DFT results

PtNiGe2 (space group Pmc21), (010) surface, 5.9 Å film; PET-OMat-S (machine-learned potential); surface energy σ: 1.44 J/m2